Calculated properties

| compound | symmetry | theory | result |
|---|---|---|---|
| Fe6GaGe | P4/mmm | r²SCAN with spin–orbit coupling | orbital moments (spins along c, Ga) -0.002 μB; orbital moments (spins along a, Ga) -0.001 μB |
| NbCoRu2 | P4/mmm | r²SCAN with spin–orbit coupling | orbital moments (spins along b, Ru) 0.014 μB; orbital moments (spins along a, Ru) 0.012 μB |
| WCoIr2 | Amm2 | r²SCAN with spin–orbit coupling | orbital moments (spins along b, Co) 0.055 μB |
| Zr3Fe4Ge2 | P-62m | r²SCAN with spin–orbit coupling | orbital moments (spins along c, Zr) -0.010 μB; orbital moments (spins along [210], Zr) -0.008 μB |
| Fe3Al | P2/m | r²SCAN with spin–orbit coupling | orbital moments (spins along [1 0 0.45], Al) -0.002 μB; orbital moments (spins along [1 0 −0.64], Al) -0.002 μB |
| V2CoNi | P4/mmm | r²SCAN with spin–orbit coupling | orbital moments (spins along c, Co) 0.040 μB |
| MnPd2Au9 | P4/mmm | r²SCAN with spin–orbit coupling | orbital moments (spins along c, Mn) -0.003 μB; orbital moments (spins along a, Mn) 0.004 μB |
| HfZrFe | C2/m | r²SCAN with spin–orbit coupling | orbital moments (spins along [0.23 0 1], Hf) -0.024 μB; orbital moments (spins along [0.23 0 1], Zr) -0.005 μB; orbital moments (spins along [0.23 0 1], Fe) 0.032 μB; orbital moments (spins along b, Hf) -0.009 μB; orbital moments (spins along b, Zr) -0.005 μB |